Calculated properties

We ran PBEsol on the (11-20) surface of AgCuAl3 [P3m1] (4.2 Å film) and found that its work function is 4.45 eV. When a B2 FeCo(110) slab (9.9 Å thin film) is calculated with vdW-DF-cx (remark: doubtful: it includes the strain energy of another functional's geometry), the surface energy γ is 2.78 J/m². We ran PBEsol on a Ge atom occupying a Si lattice site (GeSi) (next to 4 Si and 4 Ti) in ordered Zr0.25Ti0.75Si2 [Amm2, No. 38] (on 1 of 24 sublattice sites) and found that its N(E) within ~0.4 eV of E_F is 0.291 states/eV per atom. When a neutral Si vacancy (VSi) (site 4 of 4) in Ge2Si [P3m1, No. 156] (36-site supercell, μ_Si at the Si-rich limit) is calculated with LDA (remark: doubtful: it includes the strain energy of another functional's geometry), the formation enthalpy is 3.08 eV. We ran SevenNet-0 (machine-learned potential) on a neutral O vacancy (VO) (site 3 of 4) in LuScSi2O7 [C2, No. 5] (33-atom supercell, elemental reference states) and found that its formation enthalpy is 5.75 eV. We ran HSEsol on ordered MgCdSn0.5Si0.5O4 [Imm2, No. 44] and found that its calculated E_g is 2.93 eV. We ran PBE on the (001) surface of KSbSe2 [P2/c] (18.8 Å film) and found that its E_vac − E_CBM is 3.82 eV. When the (100) surface of Zn3S2Se [Imm2] (9.6 Å film) is calculated with HSE06@PBE, the ionisation energy is 6.66 eV. When ordered CuIn0.5Ga0.5Se2 [I-42m, No. 121] is calculated with PET-MAD-S 1.6 (machine-learned potential), the θ_D^el is 243.6 K. When a neutral Pt vacancy (6-fold site) in NiPt3Si4 [I4mm] (32-atom cell) is calculated with PBE, the N(E) within ~0.4 eV of E_F is 0.268 states/eV per atom. We ran PBE on a sodium yttrium fluoride(11-20) slab [R-3m, No. 166] (7.7 Å thin film) and found that its E_vac − E_CBM is 1.29 eV. When ordered Si0.5Ge0.5 [P1, No. 1] is calculated with LDA, the cell volume per atom is 18.5 Å³/atom. We ran PBEsol on L12 Pd3Fe [Pm-3m, No. 221] and found that its lattice parameter a is 3.826 angstrom. In the lab, it shows a = 3.848 Å (L1_2). We ran PBE on the (001) surface of KSbS2 [C2/c] (14.8 Å film) and found that its average nearest-neighbor distance is 2.638 angstrom, its height difference between the highest and lowest nuclei in the film is 12.19 angstrom and its minimum nearest-neighbour distance is 2.368 angstrom. When a neutral Cu vacancy (VCu) in krutaite (copper diselenide) (24-site supercell, μ_Se at the Se-rich limit) is calculated with PBEsol, the formation enthalpy is 0.54 eV. When Ga2AlAs2N [Pm, No. 6] is calculated with PW91 (remark: doubtful: it includes the strain energy of another functional's geometry), the mixing energy relative to Ga2AlN3 and Ga2AlAs3 in the Pm structure is 226.3 meV per atom. When an ultrathin sheet of boron arsenide [P3m1, No. 156] (2L) is calculated with rev-vdW-DF2, the average nearest-neighbor distance is 1.956 angstrom, the thickness between the outermost atoms is 3.748 angstrom and the avg. interlayer spacing is 3.695 angstrom. When the (0001) surface of D024 HfPd3 [P63/mmc] (20.9 Å film) is calculated with r2SCAN (remark: doubtful: it includes the strain energy of another functional's geometry), the surface energy γ is 1.70 J/m². When ordered Mg0.25Cd0.25Zn0.5O [Pm, No. 6] is calculated with PBE, the lattice parameter a is 5.442 angstrom, the length of lattice vector b is 3.361 angstrom, the lattice constant c is 5.867 angstrom and the cell angle beta (conventional cell) is 90.51 °. We ran HSE06@PBE on a neutral S vacancy (VS) in ordered In0.75Ga0.25Se0.75S0.25 [P3m1, No. 156] (supercell of 32 atoms) and found that its calculated widest gap in the density of states around E_F is 0.989 eV and its calculated energy gap between occupied and unoccupied states is 0.989 eV. We ran revPBE+D3(BJ) on zinc blende aluminium phosphide [F-43m, No. 216] and found that its calculated E_g is 1.70 eV. When it is measured, the band gap is 2.5 eV (0 K). We ran LDA on the (001) surface of HfOS [P213] (8.4 Å film) and found that its ionisation energy is 5.19 eV. We ran rev-vdW-DF2 on germanium(II) oxide [P4/nmm, No. 129] and found that its cell volume per atom is 14.3 Å³/atom. We ran PBEsol on a FeTi2S2Se2(110) slab [C2/m, No. 12] (9.7 Å thin film) (remark: doubtful) and found that its average nearest-neighbor distance is 2.293 angstrom, its height difference between the highest and lowest nuclei in the film is 8.823 angstrom and its minimum nearest-neighbour distance is 2.130 angstrom.